First-principles data

## Au6CuSn12 (space group R-3)
GGA-PBEsol results
formation energy: -0.13 eV per atom

## Mo2C (space group Pbcn)
GGA-PBEsol results
formation energy: -0.21 eV per atom
experiment: formation enthalpy -52.3 kJ/mol (orthorhombic, 298 K)

## Ta2Nb2CN3 (space group P-3m1)
r2SCAN+SOC results
formation energy: -0.97 eV per atom

## MgIn3Ga2O8 (space group Imm2)
SevenNet-0 (machine-learned potential) results
formation energy: -1.76 eV per atom

## Ge2SbPTe6 (space group Pm)
rev-vdW-DF2 results
formation energy: 0.00 eV per atom

## BaInGe (space group P3m1)
GGA-PBEsol results
formation energy: -0.51 eV per atom

## ordered SnS0.5Se1.5 (space group P-1)
SCAN+rVV10 results
remark: doubtful: it includes the strain energy of another functional's geometry
formation energy: -0.38 eV per atom

## AgGaP2S6 (space group C2), 2D sheet, 1 layer
PET-OMat-S+D3(BJ) (machine-learned potential) results
formation energy: -0.35 eV per atom

## Mg3PtAu2 (space group P4/mmm)
DFT-LDA results
remark: doubtful: it includes the strain energy of another functional's geometry
formation energy: -0.70 eV per atom

## Mg6Pd5Sn (space group Immm)
optPBE-vdW results
remark: doubtful: it includes the strain energy of another functional's geometry
formation energy: -0.63 eV per atom

## Pt3Pd2Zn4 (space group P-3m1)
vdW-DF3-opt2 results
remark: doubtful: it includes the strain energy of another functional's geometry
formation energy: -0.49 eV per atom

## Ba2Cd (space group I4/mmm)
OFR2 results
remark: doubtful: it includes the strain energy of another functional's geometry
formation energy: -0.23 eV per atom

## Pd13Ni2 (space group P-1)
HSE results
remark: doubtful: it includes the strain energy of another functional's geometry
formation energy: -0.15 eV per atom

## WPd5Pt3 (space group Imm2)
r²SCAN results
formation energy: -0.18 eV per atom

## CdMg2HgS3Se (space group Amm2)
WC results
remark: doubtful: it includes the strain energy of another functional's geometry
formation energy: -0.89 eV per atom

## Cs2Zn2STe2 (space group C2/m)
r2SCAN+D4 results
formation energy: -1.01 eV per atom